Simulation summary

BaAl2Ge2 (space group I4/mmm), (100) surface, 6.4 Å film by HSE06 -> calculated bandgap 0.00 eV
FeSbO4 (space group Cmmm) by PBEsol+DMFT -> calculated bandgap 2.37 eV
InBiO2, film, in (10-10) orientation,, about 9 Å thick (on the ordered crystal's own axes), with Sb for the outermost Bi by HISS+SOC -> calculated bandgap 0.00 eV
LaY5Bi6 (space group C2/m), (0 1 0)-oriented surface, 20.0 Å film by HSE06 -> calculated bandgap 0.00 eV
HfAl, film, in (110) orientation,, about 12 Å thick, with Ta for the outermost Hf by LDA -> calculated bandgap 0.00 eV
NaTaN2 (space group I-42d) by HSE06 -> calculated bandgap 3.81 eV
PbSiO3 (space group Pm-3m) by PBEsol -> calculated bandgap 1.61 eV
Co5Al (space group P-62m) by PBEsol -> calculated bandgap 0.00 eV